DFT results

transition-state theory on rev-vdW-DF2//r2SCAN+rVV10 gives the reaction O-H* + O-NbCl4* → (O)2NbCl3* + HCl (later ligand exchange; following O-H* + NbCl5 → O-NbCl4* + HCl; the grafted Nb is bonded to one O and one OH of the surface) on amorphous SiO₂ surface bearing 4.1 OH groups per nm² (surface supercell of 1.45 nm²) (remark: r2SCAN+rVV10 missed its lab check on barriers; a higher saddle may lie on the way; one patch of a glass that a learned potential made; the products lie above the transition state) a log₁₀ of the first-order rate constant for barrier crossing at 100 °C, in s⁻¹ of 6.3, a log₁₀ of the first-order rate constant for barrier crossing at 200 °C, in s⁻¹ of 7.6, a log₁₀ of the first-order rate constant for barrier crossing at 300 °C, in s⁻¹ of 8.4 and a log₁₀ of the first-order rate constant for barrier crossing at 400 °C, in s⁻¹ of 9.0.

transition-state theory on rev-vdW-DF2//r2SCAN+rVV10 gives the reaction SiH3Cl(g) → SiH2Cl* + H* (dissociative adsorption) at facing atoms of two dimer rows (bare Si and bare Si) on clean Si(001)-(2×1) surface (simulation cell of area 2.36 nm²) (remark: r2SCAN+rVV10 missed its lab check on barriers) a base-10 log of the elementary-step rate constant, in s⁻¹, from the adsorbed initial state at 400 °C of 10.4 and a base-10 log of the elementary-step rate constant, in s⁻¹, from the adsorbed initial state at 600 °C of 10.6.

transition-state theory on RPBE//r2SCAN+rVV10 gives the etch step (*Ge)GeH2F → *GeH + GeHF(g) (GeHF leaving) on H-terminated Ge(111) (one H per surface Ge atom) (in-plane cell area of 1.25 nm²) (remark: r2SCAN+rVV10 missed its lab check on barriers) a base-10 logarithm of the rate constant k (s⁻¹) for crossing the activation barrier at 25 °C of -11.9, a base-10 logarithm of the rate constant k (s⁻¹) for crossing the activation barrier at 250 °C of -1.2 and a base-10 logarithm of the rate constant k (s⁻¹) for crossing the activation barrier at 600 °C of 4.5.

transition-state theory on rev-vdW-DF2//r2SCAN+rVV10 predicts that the reaction N-H* + Nb(OEt)5 → N-Nb(OEt)4* + EtOH (first ligand exchange) on β-Si3N4(0001) with 6.0 NH2 and 6.0 NH per nm² (1.50 nm² cell) (remark: r2SCAN+rVV10 missed its lab check on barriers; the products lie above the transition state) has a base-10 log of the elementary-step rate constant, in s⁻¹, from the adsorbed initial state at 100 °C of 3.5, a base-10 log of the elementary-step rate constant, in s⁻¹, from the adsorbed initial state at 200 °C of 5.5, a base-10 log of the elementary-step rate constant, in s⁻¹, from the adsorbed initial state at 300 °C of 6.8 and a base-10 log of the elementary-step rate constant, in s⁻¹, from the adsorbed initial state at 400 °C of 7.7.

transition-state theory on RPBE//r2SCAN+rVV10 gives the etch step (*Ge)(*Si)Ge(OH)2 + H2O(g) + H2O(g) → (*Si)Ge(OH)3 + *GeH + H2O(g) (H2O breaking the Ge-Ge back bond, with a second H2O as the proton's relay; once the site has reacted with 1 H2O) on H/Si₀.₅Ge₀.₅(100)-(2×1) at a coverage of one H on each dimer atom (reactive Ge, pre-reaction bond lengths O 1.79, O 1.80, Si 2.40, Ge 2.44 Å, 2.44 Å bond broken, 1.22 nm² supercell) (remark: r2SCAN+rVV10 missed its lab check on barriers; one random arrangement of the alloy) a log base 10 of the per-second reaction rate constant of the adsorbed species at 25 °C of -27.2 and a log base 10 of the per-second reaction rate constant of the adsorbed species at 250 °C of -10.6.